[r²SCAN] Nb6Ta2V (No. 2): average Ta Bader charge = -0.12 e, average Nb Bader charge = 0.01 e, average V Bader charge = 0.20 e